Computed values

crystal; symmetry; case; method; magnetic moment [μ_B/atom]; experiment
Heusler MnFe2Al; -; -; DFT-PBE; 0.50; saturation moment per atom = 0.395 μB (L2_1)
cesium thallium nickel fluoride (Cs2TlNiF6); Fm-3m; at 15 gigapascals; DFT-PBEsol; 0.10; -
ordered MnSe0.75Te0.25; -; sheet, uniaxial ε = -0.75% along the shortest lattice translation; DFT-PBEsol; 0.69; -
Ru-Co-Cu compound RuCo2Cu; Imm2; ε_[010] = -4.5%, uniaxial; SCAN; 1.03; -
VO2; I4/m; at 15 GPa; LAK; 0.33; -
copper nickel oxide (CuNiO4); -; sheet, biaxial in-plane strain ε = +1%; DFT-PBEsol; 0.13; -
Co-Pt-Al compound Co2PtAl; Pmmm; -0.8% biaxial strain parallel to (100); DFT-PBEsol; 0.61; -
Co6TiSiGe5; P6mm; ε_[0001] = +0.75%, uniaxial; DFT-PBEsol; 0.03; -
LiPtNiF6; P42nm; -; DFT-r2SCAN; 0.11; -
CsCl-type HgMn; Pm-3m; -; DFT-PBEsol; 0.00; -
L12 MnNi3; -; -; RPBE; 1.19; saturation moment per atom = 1.1 μB (Cu3Au type, 0 K, ordered)
yttrium iron carbide (Y2Fe17C3); R-3m; -; DFT-r2SCAN; 1.79; -